DFT results

- ZrO₂ with the monoclinic P21/c structure and dual cation substitution by Zn (6.25%) and Mo (6.25%), zero pressure, one Zr₂₈Zn₂Mo₂O₆₄ SQS: r²SCAN+rVV10 mean Born charge of zinc 2.58 e, mean Born charge of zirconium 5.36 e, mean Born charge of molybdenum 6.59 e, mean Born charge of oxygen -2.63 e